DFT results

Compound; Space group; System; Theory; Remark; Result
β-molybdenum digermanide; I4/mmm, #139; -; r²SCAN+rVV10; -; "density of states within about 0.2 eV of the Fermi level 0.182 states/eV per atom; mean Fermi velocity 4.047 10⁵ m/s"
Cu (copper); Fm3̄m, #225; -; TPSS; doubtful: it includes the strain energy of another functional's geometry; energy relative to the P63/mmc structure -3.34 meV/atom
Ni₃Co₃Fe₂; P4̄m2, #115; (001) plane strained biaxially by +0.75%; DFT-PBEsol; -; theoretical band gap 0.0 eV
Fe₈ZnCr₃O₁₆; P4̄m2, #115; -; PBE+U; -; largest spin moment on one atom 4.270 μB